Compound  Case  Functional  Remark  Mean length of the stretching bonds [Å]
hydroxylated α-cristobalite SiO$_{2}$(101) (single silanols, 4.9 OH/nm²)  band of the C-H stretch of CH2 bonded to C and N (the 2nd highest in wavenumber of 3 such; one mode per cell) at the reacting site after the step O-H* + SiMe3(NC4H8) → O-SiMe2(NC4H8)* + CH4, 1.6 nm² per periodic cell  PBEsol  the product may have lower forms  1.103